{"compound": "GeTe", "system": "sheet", "method": "rev-vdW-DF2", "calculated band gap [eV]": 0.93}
{"compound": "Hg2SSe", "space_group": "P3m1", "method": "PBE0", "calculated band gap [eV]": 0.00}
{"compound": "NiCu5Al2", "space_group": "R-3m", "method": "revTPSS", "calculated band gap [eV]": 0.00}
{"compound": "Sc2BiFeO6", "space_group": "Cm", "method": "HSE06", "calculated band gap [eV]": 3.17}
{"compound": "Ga8Se5S3", "space_group": "P3m1", "system": "-0.5% equibiaxial strain in (0001)", "method": "PBE+D3(BJ)", "calculated band gap [eV]": 1.13}
{"compound": "Ga2AlNAs2", "space_group": "P3m1", "system": "+1.5% biaxial strain in the (0001) plane, other dimensions held", "method": "PBEsol+D3(BJ)", "calculated band gap [eV]": 0.00}
{"compound": "ZrTiSe4", "space_group": "P-4m2", "method": "r²SCAN", "calculated band gap [eV]": 0.27}
{"compound": "Sn2SSe", "system": "2D sheet", "method": "LDA", "remark": "doubtful: the k-points may have missed a band edge, or a crossing of bands", "calculated band gap [eV]": 1.01}